DFT results

[PBE0-D3(BJ)/SMD//B3LYP-D4] Si–Ge bond-breaking step for Si(OSiH3)2(GeH3)-GeH3 + OH⁻ in aqueous solution (cluster model of the SiGe underlying the native oxide), associative pathway, 3 additional explicit waters, etchant concentration 1 mol/L (remark: this method missed its lab check): Gibbs energy of the reactant complex relative to the separated reactants (25 °C) = 37.2 kJ/mol, Gibbs energy of the first transition state relative to the separated reactants (Si-O forms and H transfer, 25 °C) = 41.7 kJ/mol, Gibbs energy of the first intermediate relative to the separated reactants (adduct, 25 °C) = 2.7 kJ/mol, Gibbs energy of the second intermediate relative to the separated reactants (with the bond broken and a new group on the center, 25 °C) = -28.9 kJ/mol, Gibbs energy of the third transition state relative to the separated reactants (H transfer, 25 °C) = -24.1 kJ/mol, Gibbs energy of the product complex relative to the separated reactants (25 °C) = -99.9 kJ/mol
[LC-ωPBE-D3(BJ)/SMD//B3LYP-D4] Ge–O bond cleavage in Ge(OH)3-OGe(OH)3 (a cluster model of GeO2) by HF in aqueous solution, associative pathway, 3 additional explicit waters, etchant concentration 1 mol/L (remark: this method missed its lab check): Gibbs energy of the reactant complex relative to the separated reactants (25 °C) = 11.0 kJ/mol, Gibbs energy of the first transition state relative to the separated reactants (Ge-F forms, 25 °C) = 35.5 kJ/mol, Gibbs energy of the first intermediate relative to the separated reactants (adduct, 25 °C) = 24.9 kJ/mol, Gibbs energy of the second intermediate relative to the separated reactants (adduct, 25 °C) = 13.1 kJ/mol, Gibbs energy of the third transition state relative to the separated reactants (Ge-O breaks, 25 °C) = 27.7 kJ/mol, Gibbs energy of the product complex relative to the separated reactants (25 °C) = 9.0 kJ/mol
[r²SCAN-D4/SMD//B3LYP-D4] Ge–O bond breaking by HCl(aq) in the oxide of SiGe modeled as a Ge(OH)3-OSiH3 cluster, associative route in 1 M pre-associated etchant with 3 extra explicit solvent waters (remark: this method missed its lab check): Gibbs energy of the reactant complex relative to the separated reactants (25 °C) = 10.1 kJ/mol, Gibbs energy of the first transition state relative to the separated reactants (Ge-Cl forms, 25 °C) = 26.9 kJ/mol, Gibbs energy of the first intermediate relative to the separated reactants (adduct, 25 °C) = 15.7 kJ/mol, Gibbs energy of the second transition state relative to the separated reactants (2 H transfers, 25 °C) = 23.4 kJ/mol, Gibbs energy of the second intermediate relative to the separated reactants (adduct, 25 °C) = 28.6 kJ/mol, Gibbs energy of the third transition state relative to the separated reactants (Ge-O breaks, 25 °C) = 35.0 kJ/mol
[ωB97M-V/C-PCM//B3LYP-D4] the aqueous cleavage of the Si-O bond of Si(OH)3-OSi(OH)3 (a cluster model of SiO2) by OH⁻ with N(CH3)4⁺, 3 further explicit waters, etchant at 1 mol/L, its parts already together, associative path (remark: this method missed its lab check): Gibbs energy of the reactant complex relative to the separated reactants (25 °C) = -46.9 kJ/mol, Gibbs energy of the first transition state relative to the separated reactants (Si-O forms and 2 H transfers, 25 °C) = 9.5 kJ/mol, Gibbs energy of the intermediate relative to the separated reactants (adduct, 25 °C) = -25.0 kJ/mol, Gibbs energy of the second transition state relative to the separated reactants (Si-O breaks, 25 °C) = 7.2 kJ/mol, Gibbs energy of the product complex relative to the separated reactants (25 °C) = -32.7 kJ/mol
[ωB97M-V/C-PCM//B3LYP-D4] H3O⁺-assisted cleavage of the Y–O bond by HF in water for the Y(OH)2(H2O)-OY(OH)2(H2O) cluster model of Y2O3, 3 extra explicit H2O, [preassociated etchant] = 1 M, via initial coordination of the entering group to the metal (remark: this method missed its lab check; includes the metal's uptake of water; the metal may hold too few waters; forms with a further bridge, which can be much lower, were left out): Gibbs energy of the reactant complex relative to the separated reactants (25 °C) = -218.5 kJ/mol, Gibbs energy of the first transition state relative to the separated reactants (Y-F forms, 25 °C) = -203.0 kJ/mol, Gibbs energy of the first intermediate relative to the separated reactants (with the bond whole and a new group other than water on the metal, 25 °C) = -240.5 kJ/mol, Gibbs energy of the second transition state relative to the separated reactants (2 H transfers, 25 °C) = -193.8 kJ/mol, Gibbs energy of the second intermediate relative to the separated reactants (with the bond whole and a new group other than water on the metal, 25 °C) = -195.8 kJ/mol, Gibbs energy of the product complex relative to the separated reactants (25 °C) = -172.5 kJ/mol
[ωB97M-V/SMD//B3LYP-D4] water attack facilitated by HF(aq) on the SiN_x model cluster Si(NH2)3-NHSiH3 with rupture of the Si–N bond, associative pathway, 3 additional explicit waters, etchant concentration 1 mol/L (remark: this method missed its lab check): Gibbs energy of the reactant complex relative to the separated reactants (25 °C) = -3.9 kJ/mol, Gibbs energy of the first transition state relative to the separated reactants (Si-O forms, 25 °C) = 26.1 kJ/mol, Gibbs energy of the first intermediate relative to the separated reactants (adduct, 25 °C) = 20.9 kJ/mol, Gibbs energy of the second intermediate relative to the separated reactants (adduct, 25 °C) = -5.6 kJ/mol, Gibbs energy of the third transition state relative to the separated reactants (H transfer, 25 °C) = 18.0 kJ/mol, Gibbs energy of the third intermediate relative to the separated reactants (adduct, 25 °C) = -24.5 kJ/mol
[ωB97M-V/SMD//B3LYP-D4] cleavage of the Si–N bond of the silicon nitride cluster model Si(NH2)3-N(SiH3)2 by HCl in aqueous solution, 3 extra explicit H2O, [preassociated etchant] = 1 M, direct route, no adduct (remark: this method missed its lab check): Gibbs energy of the reactant complex relative to the separated reactants (25 °C) = -26.7 kJ/mol, Gibbs energy of the transition state relative to the separated reactants (Si-Cl forms and Si-N breaks, 25 °C) = 55.7 kJ/mol, Gibbs energy of the product complex relative to the separated reactants (25 °C) = -39.4 kJ/mol
[PBE0-D3(BJ)/SMD//B3LYP-D4] Si(OH)2F–CH3 + HF2⁻(aq) (Si–C cleavage, low-k SiCOH cluster model), direct mechanism with no adduct intermediate, 3 additional explicit waters, etchant concentration 1 mol/L (remark: this method missed its lab check): Gibbs energy of the reactant complex relative to the separated reactants (25 °C) = 6.2 kJ/mol, Gibbs energy of the transition state relative to the separated reactants (Si-F forms, Si-C breaks and H transfer, 25 °C) = 146.2 kJ/mol, Gibbs energy of the product complex relative to the separated reactants (25 °C) = -85.0 kJ/mol
[r²SCAN-D4/SMD//B3LYP-D4] the aqueous cleavage of the Ti-N bond of Ti(OH)3-NHTi(OH)3 (a cluster model of the oxidised surface of a nitride of Ti) by HF with H3O⁺, 3 further explicit waters, etchant at 1 mol/L, its parts already together, a path on which the metal first binds the new group (remark: this method missed its lab check; includes the metal's uptake of water; the metal may hold too few waters; forms with a further bridge, which can be much lower, were left out): Gibbs energy of the reactant complex relative to the separated reactants (25 °C) = -57.1 kJ/mol, Gibbs energy of the first transition state relative to the separated reactants (Ti-F forms, 25 °C) = -42.7 kJ/mol, Gibbs energy of the intermediate relative to the separated reactants (with the bond whole and a new group other than water on the metal, 25 °C) = -83.5 kJ/mol, Gibbs energy of the second transition state relative to the separated reactants (Ti-N breaks, 25 °C) = -68.5 kJ/mol, Gibbs energy of the product complex relative to the separated reactants (25 °C) = -148.7 kJ/mol
[ωB97M-V/C-PCM//B3LYP-D4] hydrolysis of Si(OSiH3)2(NH2)-NHSiH3 (a SiON cluster model) at the Si-N bond by liquid water, model with 3 extra explicit waters, reacting associatively in pure water (remark: this method missed its lab check): Gibbs energy of the reactant complex relative to the separated reactants (25 °C) = 20.6 kJ/mol, Gibbs energy of the first transition state relative to the separated reactants (Si-O forms and 3 H transfers, 25 °C) = 93.7 kJ/mol, Gibbs energy of the first intermediate relative to the separated reactants (adduct, 25 °C) = -0.8 kJ/mol, Gibbs energy of the second transition state relative to the separated reactants (2 H transfers, 25 °C) = 55.1 kJ/mol, Gibbs energy of the second intermediate relative to the separated reactants (adduct, 25 °C) = 33.3 kJ/mol, Gibbs energy of the product complex relative to the separated reactants (25 °C) = -30.7 kJ/mol
[ωB97M-V/C-PCM//B3LYP-D4] Si–O bond cleavage in Si(OSiH3)(OH)2-OSiH3 (a cluster model of SiO2) by H3PO4 in aqueous solution, associative pathway, 3 additional explicit waters, etchant concentration 1 mol/L (remark: this method missed its lab check): Gibbs energy of the reactant complex relative to the separated reactants (25 °C) = 19.0 kJ/mol, Gibbs energy of the first intermediate relative to the separated reactants (adduct, 25 °C) = 53.2 kJ/mol, Gibbs energy of the second transition state relative to the separated reactants (H transfer, 25 °C) = 69.9 kJ/mol, Gibbs energy of the second intermediate relative to the separated reactants (adduct, 25 °C) = 63.0 kJ/mol, Gibbs energy of the product complex relative to the separated reactants (25 °C) = 23.6 kJ/mol
[DLPNO-CCSD(T)/CBS//B3LYP-D4 plus ωB97M-V/SMD solvation] Ge–H bond cleavage by H2O in the Ge(SiH3)F2–H cluster model of SiGe in aqueous solution, model with 3 extra explicit waters, reacting associatively in pure water (remark: this method missed its lab check): Gibbs energy of the reactant complex relative to the separated reactants (25 °C) = 24.0 kJ/mol, Gibbs energy of the first transition state relative to the separated reactants (Ge-O forms and H transfer, 25 °C) = 72.1 kJ/mol, Gibbs energy of the intermediate relative to the separated reactants (adduct, 25 °C) = 48.7 kJ/mol, Gibbs energy of the second transition state relative to the separated reactants (Ge-H breaks and H transfer, 25 °C) = 134.0 kJ/mol, Gibbs energy of the product complex relative to the separated reactants (25 °C) = 11.0 kJ/mol
[PBE0-D3(BJ)/SMD//B3LYP-D4] the aqueous cleavage of the Si-N bond of Si(NHSiH3)2(NH2)-NHSiH3 (a cluster model of silicon nitride) by water (helped by H3PO4), 3 further explicit waters, etchant at 1 mol/L, associative path (remark: this method missed its lab check): Gibbs energy of the reactant complex relative to the separated reactants (25 °C) = -7.6 kJ/mol, Gibbs energy of the first transition state relative to the separated reactants (Si-O forms, 25 °C) = 32.6 kJ/mol, Gibbs energy of the first intermediate relative to the separated reactants (adduct, 25 °C) = 13.5 kJ/mol, Gibbs energy of the second transition state relative to the separated reactants (2 H transfers, 25 °C) = 18.1 kJ/mol, Gibbs energy of the second intermediate relative to the separated reactants (adduct, 25 °C) = -11.5 kJ/mol, Gibbs energy of the third transition state relative to the separated reactants (Si-N breaks, 25 °C) = -5.2 kJ/mol
[ωB97M-V/C-PCM//B3LYP-D4] the aqueous oxidation of the In-As bond of In(OH)2(H2O)-AsH2 (a cluster model of InAs) by Br2, 3 further explicit waters, etchant at 1 mol/L, multistep oxidation (remark: this method missed its lab check; includes the metal's uptake of water; the metal may hold too few waters): Gibbs energy of the reactant complex relative to the separated reactants (25 °C) = 4.8 kJ/mol, Gibbs energy of the intermediate relative to the separated reactants (with the bond whole and no new group other than water on the metal after the oxidant has split, 25 °C) = -152.9 kJ/mol, Gibbs energy of the product complex relative to the separated reactants (25 °C) = -259.2 kJ/mol
[PBE0-D3(BJ)/SMD//B3LYP-D4] OH⁻-induced splitting of GaCl2(H2O)-PH2 (GaP model cluster) at its Ga–P bond under aqueous conditions, 3 extra explicit H2O, [etchant] = 1 M, hydrolysis pathway (remark: this method missed its lab check; includes the metal's uptake of water; the metal may hold too few waters): Gibbs energy of the reactant complex relative to the separated reactants (25 °C) = -64.0 kJ/mol, Gibbs energy of the transition state relative to the separated reactants (Ga-O forms, Ga-P breaks and H transfer, 25 °C) = 44.0 kJ/mol, Gibbs energy of the product complex relative to the separated reactants (25 °C) = -59.8 kJ/mol
[r²SCAN-D4/SMD//B3LYP-D4] aqueous cleavage of the Si-O bond of Si(OSiH3)2(SiH3)-OSiH3 (a cluster model of silicon's native oxide) by OH⁻, associative pathway, 3 additional explicit waters, etchant concentration 1 mol/L (remark: this method missed its lab check): Gibbs energy of the reactant complex relative to the separated reactants (25 °C) = 39.1 kJ/mol, Gibbs energy of the first transition state relative to the separated reactants (Si-O forms, 25 °C) = 39.9 kJ/mol, Gibbs energy of the intermediate relative to the separated reactants (adduct, 25 °C) = 3.6 kJ/mol, Gibbs energy of the second transition state relative to the separated reactants (Si-O breaks, 25 °C) = 22.0 kJ/mol, Gibbs energy of the product complex relative to the separated reactants (25 °C) = -15.5 kJ/mol
[ωB97M-V/SMD//B3LYP-D4] aqueous oxidation of the Si-H bond of Si(OSiH3)3-H (a cluster model of silicon's native oxide) by H2O2, extra explicit H2O: 3, etchant: 1 mol/L, reaction type: multistep oxidation (remark: this method missed its lab check): Gibbs energy of the reactant complex relative to the separated reactants (25 °C) = 34.4 kJ/mol, Gibbs energy of the intermediate relative to the separated reactants (adduct, 25 °C) = 86.5 kJ/mol, Gibbs energy of the second transition state relative to the separated reactants (H-O forms, Si-H breaks, O-O breaks and H transfer, 25 °C) = 128.8 kJ/mol, Gibbs energy of the product complex relative to the separated reactants (25 °C) = -424.0 kJ/mol
[ωB97M-V/C-PCM//B3LYP-D4] cleavage of the B–O bond in the borosilicate glass model cluster B(OH)F–OSi(OH)3 by aqueous F⁻, associative pathway, 3 additional explicit waters, etchant concentration 1 mol/L (remark: this method missed its lab check): Gibbs energy of the reactant complex relative to the separated reactants (25 °C) = -11.5 kJ/mol, Gibbs energy of the first transition state relative to the separated reactants (B-F forms, 25 °C) = 8.3 kJ/mol, Gibbs energy of the intermediate relative to the separated reactants (adduct, 25 °C) = -41.6 kJ/mol, Gibbs energy of the product complex relative to the separated reactants (25 °C) = -31.2 kJ/mol
[LC-ωPBE-D3(BJ)/SMD//B3LYP-D4] cleavage of the Si–N bond of the silicon nitride cluster model Si(NHSiH3)2(OH)-NHSiH3 by H3PO4 in aqueous solution, associative pathway, 3 additional explicit waters, etchant concentration 1 mol/L (remark: this method missed its lab check): Gibbs energy of the reactant complex relative to the separated reactants (25 °C) = 23.4 kJ/mol, Gibbs energy of the first intermediate relative to the separated reactants (adduct, 25 °C) = 16.6 kJ/mol, Gibbs energy of the second transition state relative to the separated reactants (H transfer, 25 °C) = 22.7 kJ/mol, Gibbs energy of the second intermediate relative to the separated reactants (adduct, 25 °C) = 11.3 kJ/mol, Gibbs energy of the third transition state relative to the separated reactants (Si-N breaks, 25 °C) = 25.0 kJ/mol, Gibbs energy of the product complex relative to the separated reactants (25 °C) = -33.2 kJ/mol
[r²SCAN-D4/SMD//B3LYP-D4] aqueous cleavage of the Si-N bond of Si(OH)2-NH in the ring Si(OH)2NH(SiH2NH)2 (a cluster model of silicon nitride) by water, microsolvated by 3 additional waters, in pure water, direct adduct-free channel (remark: this method missed its lab check): Gibbs energy of the reactant complex relative to the separated reactants (25 °C) = 6.9 kJ/mol, Gibbs energy of the transition state relative to the separated reactants (Si-O forms, Si-N breaks and 3 H transfers, 25 °C) = 84.3 kJ/mol, Gibbs energy of the product complex relative to the separated reactants (25 °C) = -32.9 kJ/mol
[LC-ωPBE-D3(BJ)/SMD//B3LYP-D4] the aqueous cleavage of the Si-As bond of SiH2(OH)-AsH2 (a cluster model of arsenic-doped silicon) by HF2⁻, 3 further explicit waters, etchant at 1 mol/L, associative path (remark: this method missed its lab check): Gibbs energy of the reactant complex relative to the separated reactants (25 °C) = 25.0 kJ/mol, Gibbs energy of the first transition state relative to the separated reactants (Si-F forms, 25 °C) = 46.9 kJ/mol, Gibbs energy of the intermediate relative to the separated reactants (adduct, 25 °C) = 34.5 kJ/mol, Gibbs energy of the second transition state relative to the separated reactants (Si-As breaks and H transfer, 25 °C) = 42.6 kJ/mol, Gibbs energy of the product complex relative to the separated reactants (25 °C) = -65.3 kJ/mol
[r²SCAN-D4/SMD//B3LYP-D4] Ge-Ge bond cleavage in GeH(GeH3)(OH)-GeH3 (a cluster model of germanium) by HF2⁻ in aqueous solution, direct mechanism with no adduct intermediate, 3 additional explicit waters, etchant concentration 1 mol/L (remark: this method missed its lab check): Gibbs energy of the reactant complex relative to the separated reactants (25 °C) = 16.3 kJ/mol, Gibbs energy of the first transition state relative to the separated reactants (Ge-F forms and Ge-Ge breaks, 25 °C) = 111.8 kJ/mol, Gibbs energy of the intermediate relative to the separated reactants (with the bond broken and a new group on the center, 25 °C) = 108.5 kJ/mol, Gibbs energy of the second transition state relative to the separated reactants (2 H transfers, 25 °C) = 109.9 kJ/mol, Gibbs energy of the product complex relative to the separated reactants (25 °C) = 3.8 kJ/mol
[LC-ωPBE-D3(BJ)/SMD//B3LYP-D4] hydrolytic cleavage of the gallium–arsenic bond of the GaAs model compound Ga(OH)2(H2O)-AsH2 by H3O⁺ in aqueous acid, 1 further explicit water, etchant at 1 mol/L, hydrolysis (remark: this method missed its lab check; includes the metal's uptake of water; the metal may hold too few waters; with so few waters the separated reactants lie too high, so the etchant seems too reactive): Gibbs energy of the reactant complex relative to the separated reactants (25 °C) = -18.7 kJ/mol, Gibbs energy of the first transition state relative to the separated reactants (H transfer, 25 °C) = 35.8 kJ/mol, Gibbs energy of the intermediate relative to the separated reactants (with the bond whole and no new group other than water on the metal, 25 °C) = -14.4 kJ/mol, Gibbs energy of the product complex relative to the separated reactants (25 °C) = 0.4 kJ/mol
[r²SCAN-D4/SMD//B3LYP-D4] aqueous oxidation of the Si-Si bond of SiH3-SiH3 (a cluster model of silicon) by H2O2, extra explicit H2O: 3, etchant: 1 mol/L, reaction type: multistep oxidation (remark: this method missed its lab check): Gibbs energy of the reactant complex relative to the separated reactants (25 °C) = 27.0 kJ/mol, Gibbs energy of the first transition state relative to the separated reactants (Si-O forms and 2 H transfers, 25 °C) = 86.6 kJ/mol, Gibbs energy of the intermediate relative to the separated reactants (adduct, 25 °C) = 87.5 kJ/mol, Gibbs energy of the second transition state relative to the separated reactants (Si-O forms, Si-Si breaks, O-O breaks and H transfer, 25 °C) = 89.6 kJ/mol, Gibbs energy of the product complex relative to the separated reactants (25 °C) = -463.0 kJ/mol